Computed values

Compound; Case; Functional; Remark; Initial-state Ga 1s binding-energy shift (relative to its element's mean in the defect-free film) [eV]; Initial-state Ga 1s binding-energy shift (relative to the same atom without the defect) [eV]
InGaZnO₄ (amorphous); "Ga atom (bonded to 4 O; 2.67 Å from the defect) at interstitial H (charge -1; as a hydroxyl; nearest metals Zn at 2.3 Å, Ga at 2.4 Å, Zn at 2.6 Å, Ga at 2.7 Å and Zn at 2.7 Å)"; r2SCAN; "not checked against measurements; a learned potential made the glass; the structure isn't a minimum in HSE06; it may ionize in a larger cell; metals trap two of the electrons, and in HSE06 such forms are almost never as stable as charge +1; includes a lasting rearrangement of the glass; without the cell's charged background, about 0.2 eV higher per unit of positive charge; with the core hole its sign may differ"; -0.12; 0.09